[r2SCAN] BaSr7Mn2Ti6O24 [Amm2]: fastest spin-wave speed = 14 km/s